DFT results

LAK with a full core hole on r2SCAN geometries gives an O atom (neighbours Ga at 1.89 Å (which has 4 O), Ga at 1.90 Å (4 O), Ga at 1.97 Å (4 O); 3.83 Å from the defect) at an O vacancy (charge +2; the missing O was bonded to 2 In and 1 Ga; nearest metals In at 2.5 Å, Ga at 3.0 Å, In at 3.0 Å, Zn at 3.1 Å and In at 3.3 Å) in low-density amorphous InGaZnO4 (5.53 g/cm³) (broadening = 1 eV, energy calibrated to expt. ZnO peak) (remark: not checked against measurements; a learned potential made the glass) an O K-edge σ_abs at peak 1 of 2 of 1.49 Mb and an O K-edge absorption cross section at the 2nd of 2 peaks of 0.57 Mb.